crystal  symmetry  theory  remark  largest atom-resolved magnetic moment [μ_B]  magnetic polarization J [T]  absolute spin polarisation at the Fermi level [%]  energy by which FM order is favored over the best competing order [meV per magnetic atom]
Ca3MgNi8O16  Pm  r2SCAN  -  1.23  0.35  100  14
CoTaRe2O5  Pm  r²SCAN+U  -  2.05  0.00  0.00  -37
Cr4RuC4  R3m  r2SCAN  the magnetic order is undecided  0.74  0.00  0.00  -3
Ti4Pd  I4/mmm  r2SCAN  -  0.81  0.00  0.00  -33